Calculated properties

At the BLYP level, Li3PbGaTe4 (space group P-43m) (remark: doubtful: the gap is so narrow that the bands may be inverted) shows a harmonic average of the effective mass of holes over crystal directions of 0.573 m_e.
According to PBE+D3(BJ), VSe2 (space group P-3m1) (+0.75% biaxial strain in the (0001) plane) has a density of states within about 0.4 eV of the Fermi energy of 0.640 states/eV per atom, a highest spin magnetic moment among all atomic sites of 0.452 μ_B, a strain energy per atom of 0.756 meV/atom and a mean in-plane stress σ∥ (positive = tensile) of 0.986 GPa.